{"compound": "rhombohedral LaAlO3", "system": "substitutional titanium impurity at the aluminum site (Ti_Al), net spin 0 μB at charge +1 and 1 μB at charge 0", "method": "DD-r2SCAN", "remark": "such values missed their lab check", "emission width at 0 K (electron capture at charge +1) [eV]": 0.56, "emission width at 0 K (hole capture at charge 0) [eV]": 0.57}
{"compound": "transport of a substitutional Cl atom with an accompanying vacancy on the Ir sublattice along the Σ3 (111)[1-10] symmetric tilt grain boundary of CsCl-prototype IrAl", "method": "PBEsol", "remark": "not checked against measurements; a lower path may exist", "migration barrier (along [1-10]) [eV]": 3.10, "migration barrier (along [11-2]) [eV]": 3.10, "migration barrier in the easiest direction minus the bulk's [eV]": -1.62, "migration barrier in the easiest direction minus the bulk's, plus the segregation energy [eV]": -4.18}
{"compound": "C-type Sc2O3", "system": "substitutional platinum impurity at the scandium site (Pt_Sc), on the 24d site with 6 O neighbours at a mean 2.12 Å", "method": "HSE06", "remark": "spin-orbit coupling matters here, and is left out; less sure for a partly filled d or f shell; a charge may not be stable; the host's gap may be too narrow", "transition level above valence band (+1/0) [eV]": 2.72, "transition level below conduction band (+1/0) [eV]": 3.00, "transition level above valence band (0/-1) [eV]": 2.86, "transition level below conduction band (0/-1) [eV]": 2.85}
{"compound": "outward diffusion of B at the Al-terminated θ-CuAl2(001) surface", "system": "1.4 B atoms/nm², from its most stable site 2.15 to 5 Å deep to that up to 2.15 Å deep", "method": "BEEF-vdW on rescaled rev-vdW-DF2 geometries", "remark": "not checked against measurements", "overall barrier (without zero-point energy) [eV]": 0.56}
{"compound": "silicon diffusion along the (001) Σ5 twist boundary in fcc Ir", "method": "r2SCAN", "remark": "this method missed its lab check", "energy of the substitutional Si above the most stable state of Si there [eV]": 0.00, "energy of the pair of substitutional Si and a vacancy on Ir sites above the most stable state of Si there [eV]": 0.94, "energy of the Si interstitial or interstitialcy above the most stable state of Si there [eV]": 0.85}
{"compound": "amorphous In-Ga-Zn oxide (In:Ga:Zn = 1:4:1)", "system": "Zn atom (neighbours O at 1.91, 1.96 and 2.04 Å; H at 1.72 Å; nearest metal Zn at 2.76 Å; 1.72 Å from the defect) at an O vacancy holding two H (charge 0; as two H on metals; the missing O was bonded to 1 In, 1 Ga and 2 Zn; nearest metals Zn at 1.9 Å, Zn at 2.0 Å, In at 2.2 Å, Ga at 2.3 Å and Ga at 3.6 Å)", "method": "LAK ΔSCF on r2SCAN geometries", "remark": "not checked against measurements; a learned potential made the glass; includes a lasting rearrangement of the glass", "core-level Zn 2p binding-energy shift (relative to its element's mean in the defect-free film) [eV]": 0.55}
{"compound": "amorphous In-Ga-Zn oxide (In:Ga:Zn = 2:1:2)", "system": "O atom (of a hydroxyl; neighbours Zn at 1.96 Å (which has 4 O), Zn at 2.01 Å (4 O), In at 2.28 Å (6 O); H at 0.981 Å; 0.98 Å from the defect) at interstitial H (charge +1; as a hydroxyl; nearest metals Zn at 2.5 Å, Zn at 2.5 Å, Ga at 2.5 Å, In at 2.7 Å and In at 3.2 Å), 1 eV broadening, energy scale calibrated to ZnO's measured peak", "method": "r2SCAN with a full core hole", "remark": "such values missed their lab check; a learned potential made the glass", "onset of the O K-edge absorption (where the cross-section reaches 0.25 Mb) [eV]": 533.92, "centroid of the O K-edge absorption (over 528 to 548 eV) [eV]": 539.40, "peak energy of the O K-edge absorption (the only peak) [eV]": 536.7}
{"compound": "NH2/NH-terminated a-Si3N4 (4.3 NH2 nm⁻², 4.3 NH nm⁻²)", "system": "C atom (bonded to 3 H and N; C-N 1.46 Å) of intact adsorbed Hf(NMe2)4, coverage 0.86 per nm²", "method": "r2SCAN ΔSCF on r2SCAN+rVV10 geometries", "remark": "not checked against measurements; one small patch, and a learned potential made the glass; the surface is metastable, as it has a lower form; a bond of the surface opens", "core-level C 1s binding-energy shift (relative to C bonded to 3 H and N in gaseous Hf(NMe2)4, a mean over 8 such atoms) [eV]": -1.67, "initial-state part of the C 1s shift (relative to C bonded to 3 H and N in gaseous Hf(NMe2)4, a mean over 8 such atoms) [eV]": -0.58, "final-state (screening) part of the C 1s shift (relative to C bonded to 3 H and N in gaseous Hf(NMe2)4, a mean over 8 such atoms) [eV]": -1.09}
{"compound": "amorphous indium gallium oxide with an atomic In:Ga ratio of 1:2", "system": "In atom (bonded to 6 O; 2.91 Å from the defect) at interstitial H (charge +1; as a hydroxyl; nearest metals Ga at 2.3 Å, Ga at 2.5 Å, Ga at 2.6 Å, In at 2.8 Å and In at 2.9 Å)", "method": "r2SCAN", "remark": "not checked against measurements; a learned potential made the glass; without the cell's charged background, about 0.2 eV higher per unit of positive charge; with the core hole its sign may differ", "initial-state In 1s binding-energy shift (relative to its element's mean in the defect-free film) [eV]": -0.27, "initial-state In 1s binding-energy shift (relative to the same atom without the defect) [eV]": 0.22}
{"compound": "α-quartz SiO2(10-10) with 7.6 vicinal silanols per nm², after replacing 5.3 OH per nm² by F", "system": "1.31 nm² cell", "method": "HSE06//r2SCAN+rVV10", "highest occupied level of the slab's upper half (relative to vacuum) [eV]": -9.66, "lowest unoccupied level of the slab's upper half (relative to vacuum) [eV]": -1.62}
{"compound": "amorphous indium gallium oxide with an atomic In:Ga ratio of 1:1", "system": "In atom (bonded to 6 O; to 5 O without the defect; 3.65 Å from the defect) at interstitial H (charge +1; as a hydroxyl; nearest metals Ga at 2.3 Å, Ga at 2.5 Å, In at 2.7 Å, In at 2.8 Å and Ga at 3.3 Å)", "method": "LAK on r2SCAN geometries", "remark": "such values missed their lab check, which had only other elements; a learned potential made the glass; includes a lasting rearrangement of the glass", "quadrupole coupling C_Q of ¹¹⁵In [MHz]": -289}
{"compound": "the reaction N2H4* → 2 NH2* on Ru(10-15) precovered with 1.2 chd per nm²", "system": "1.69 nm² cell, chd: 1,3-cyclohexadiene", "method": "rev-vdW-DF2", "N-N distance in the transition state (breaking bond) [Å]": 1.79, "magnitude of the transition state's imaginary frequency (rigid slab) [cm-1]": 465, "net Bader charge on the adsorbate in the transition state [e]": -0.06, "zero-point correction to the forward barrier [eV]": -0.10}
{"compound": "hydroxylated monoclinic ZrO2(-111), with 4.5 bridging OH per nm²", "system": "Ti atom (bonded to 4 Cl, and to 2 O of the surface) of intact adsorbed TiCl4, coverage 0.75 per nm²", "method": "PBEsol ΔSCF on r2SCAN+rVV10 geometries", "remark": "not checked against measurements; a bond of the surface opens; less sure, as electrons probably drifted into a level that the hole pulls down; less sure for a transition metal in a compound", "core-level Ti 2p3/2 binding-energy shift (relative to Ti bonded to 4 Cl in gaseous TiCl4) [eV]": -2.22}
{"compound": "Mo3Si", "space_group": "Pm-3n", "system": "substitutional lanthanum impurity at the molybdenum site (La_Mo), rich limits set by the pure elements or spontaneous vacancies, ignoring other compounds", "method": "optB86b-vdW on r2SCAN geometries", "remark": "not checked against measurements", "solution energy (Mo-rich, La from bulk La) [eV]": 3.51, "solution energy (Si-rich, La from bulk La) [eV]": 3.10}
{"compound": "H interstitial near the amorphous Al2O3/bixbyite In2O3(001) interface", "system": "7.3 Å into the bixbyite In2O3 from interface 1, bonded to 1 O at charge +1, bonded to 2 In at charge -1", "method": "r2SCAN", "remark": "one site in one model; its depth differs with its charge; the same calculation in HSE06 missed its lab check", "effective correlation energy U (charge 0) [eV]": -2.79}
{"compound": "CH_ads + O_ads → OH_ads + C_ads on the (100) surface of rhodium", "method": "r2SCAN+rVV10//rev-vdW-DF2", "remark": "the same calculation in rev-vdW-DF2 missed its lab check", "activation barrier from the separately adsorbed reactants [eV]": 1.89}